Computed values

formula; space group; functional; result
tetragonal Li2RaSnSe4; I-42m; r2SCAN; hole mass (harmonic mean over directions) 0.838 m_e
trigonal TlBiCl6; P312; rVV10; "hole mass (harmonic mean over directions) 1.173 m_e; shear modulus (Hill average) 5.07 GPa; Young's modulus (Hill average) 13.32 GPa; elastic constant C11 24.48 GPa; elastic constant C12 12.35 GPa"